With HSE06 ΔSCF on r²SCAN geometries, we obtain for a Ga atom (neighbours O at 1.75, 1.76 and 1.79 Å; nearest metal Ga at 3.04 Å; 2.08 Å from the defect) at an O vacancy (charge +2; the missing O was bonded to 2 Ga and 1 Zn; nearest metals Zn at 1.9 Å, Ga at 2.1 Å, Ga at 2.7 Å, In at 3.6 Å and Ga at 3.8 Å) in am-InGaZnO$_4$ (remark: not checked against measurements; a learned potential made the glass; includes a lasting rearrangement of the glass; without the cell's charged background, about 0.2 eV higher per unit of positive charge) a core-level Ga 2p binding-energy shift (relative to its element's mean in the defect-free film) of 0.98 eV.